First-principles data

Calculations on ReTe3 [Im-3] with r2SCAN+rVV10 yield a formation energy per atom of 0.08 eV per atom.